Calculated properties

According to r2SCAN + spin-orbit coupling, GaRu$_5$Mg$_2$Si$_2$ (P4/mbm, no. 127) has a magnetic anisotropy constant of 1.01 MJ/m³ and a magnetic anisotropy energy of 0.23 meV per magnetic atom.